Computed values

Compound  Case  Theory  Remark  E_final − [E(isolated neutral passivated site) + E(H2, gas)] [eV]
an N dangling bond (backed by two Si) near the interface of Si3N4 on the polar faces of Al0.25Ga0.75N  2.4 Å into the amorphous Si3N4 from interface 2, the N face, (000-1), of Al0.25Ga0.75N against Si3N4, total charge 0, reaction: N-H + H′2 → N-H′ + HH′  HSE  one path at one site in one model; an end point may not be fully relaxed; the path dips below its end; not checked against measurements  0.41